At the DFT (r2SCAN) level, a Te dopant on a Sb site (TeSb) in aluminum antimonide (AlSb) (defect charge of +1) shows a direction-independent on-site spring constant k of tellurium of 6.4 eV/Å². According to DFT (r2SCAN), Te on As's site in zinc-blende GaAs (F-43m) (charge +1) has a direction-independent on-site spring constant k of tellurium of 8.6 eV/Å². At the DFT-PBEsol level, a Te dopant on a C site (TeC) in 4H-silicon carbide (P6_3mc, hexagonal) (4H structure, k site of the C sublattice, charge-neutral defect) (remark: from a small supercell, whose images affect the defect strongly) shows an on-site force constant of Te along the softest direction of 19.6 eV/Å², an intermediate principal on-site spring constant k_mid of tellurium of 22.5 eV/Å² and an on-site force constant of Te along the stiffest direction of 23.4 eV/Å². According to DFT-PBEsol, Te on C's site in C (Fd-3m) (charge +2) (remark: from a small supercell, whose images affect the defect strongly) has a direction-independent on-site spring constant k of tellurium of 57.0 eV/Å².